First-principles data

formula, case, method, "r‡(O-O), bond cleaved in the reaction [angstrom]", lower bound on the imaginary frequency of the transition state [cm-1]
ML MoS2, "etch step O3(g) → O (on 1 S) + O2 (near the surface, with no covalent bond to it) (O3 breaking its O-O bond), 1.40 nm² cell", r2SCAN+rVV10, 1.56, 454